- hübnerite (manganese tungsten oxide): r²SCAN0 theoretical VBM–CBM gap 4.6 eV